[rev-vdW-DF2] SiH3N(CH3)2 adsorbate on the Si termination of TaSi2(10-12) with an existing CH3 adlayer (7.9 CH3 nm⁻²), in-plane cell area 1.53 nm² (remark: the surface itself rearranges; an adsorbed state may be short-lived; it may split as it lands; the layer has a lower arrangement that the search missed): net charge of the adsorbed species by Bader analysis = 0.01 e, work function change upon adsorption, ΔΦ = -0.14 eV, harmonic ν_max of the adsorbate = 2998 cm⁻¹
[DFT (r2SCAN)] In-Ga-Zn oxide (amorphous, 4:1:1 metal atomic ratio), O atom (bonded to 3 In; 2.64 Å from the defect) at interstitial H (charge +1; as a hydroxyl; nearest metals In at 2.4 Å, In at 2.6 Å, In at 2.7 Å, Ga at 2.8 Å and Ga at 2.8 Å) (remark: not checked against measurements; a learned potential made the glass; includes a lasting rearrangement of the glass; without the cell's charged background, about 0.2 eV higher per unit of positive charge; with the core hole its sign may differ): O 1s BE shift (initial state only) vs. mean O BE of the defect-free film = -0.48 eV, ΔEB(O 1s, initial state) with respect to the same site in the defect-free cell = 0.08 eV
[r2SCAN+rVV10] Sc/H co-substituted polar orthorhombic Hf0.5Zr0.5O2, Sc at 6.25% of the cation sublattice and H at 3.12% of the anion sublattice, zero external stress, random alloy modelled by one Hf15Zr15Sc2O62H2 SQS: average Born effective charge of Sc = 3.90 e, average Born effective charge of Hf = 5.22 e, average Born effective charge of Zr = 5.31 e, average Born effective charge of O = -2.64 e, average Born effective charge of H = -0.98 e
[LAK on r2SCAN geometries] In-Ga-Zn oxide (amorphous, 5:1:3 metal atomic ratio), O atom (bonded to 3 In and 1 Zn; 3.28 Å from the defect) at an O vacancy holding one H (charge +1; as H on metal; the missing O was bonded to 2 In and 2 Zn; nearest metals Zn at 1.8 Å, In at 2.2 Å, In at 2.2 Å, Zn at 2.9 Å and Zn at 3.5 Å) (remark: such values missed their lab check; a learned potential made the glass): oxygen-17 quadrupolar coupling C_Q = 2.87 MHz
[PBEsol on r2SCAN geometries] densified a-SiO2 with one extra Co atom, charge 0 e, most stable site in each amorphous cell, cell-averaged (remark: not checked against measurements; the glass is a bond-switching model): insertion energy relative to bulk Co = 4.04 eV, formation energy with μ_Co set to the energy of an isolated Co atom = -1.78 eV
[DFT-PBEsol] (110)-oriented silicon with hydrogen surface termination outside the reaction site, band of the Si-H stretch of SiH bonded to Ge and two Si (one mode per cell) beside the reacting site before the step SiH2Cl2(g) → SiH2Cl* + Cl* (at two bonded surface atoms (bare Si and bare Ge)), in-plane cell area of 1.3 nm² (remark: not checked against measurements; rough, from few k-points): IIR per cell (in-plane, x + y) = 78 km/mol
[HISS] Al on Si's site near the interface of Si3N4 on the polar faces of Al0.25Ga0.75N, 1.7 Å into the amorphous Si3N4 from interface 1, the metal face, (0001), of Al0.25Ga0.75N against Si3N4, at a site bonded to 4 N (remark: one site in one model; shallow levels aren't counted): energetically favoured charge state with EF at the top of the Al0.25Ga0.75N valence band = 1 e, stable charge q at the Al0.25Ga0.75N conduction-band edge Fermi level position = -1 e
[DFT (r2SCAN)] tetragonal TaAl3 (tantalum trialuminide) (I4/mmm), D0₂₂ structure, compressive loading in the [110] direction, remaining stresses relaxed (remark: past the first instability in r2SCAN): compressive Cauchy stress at a compressive strain of 26% = 270.9 GPa, compressive Cauchy stress at a compressive strain of 28% = 320.1 GPa, compressive Cauchy stress at a compressive strain of 30% = 374.8 GPa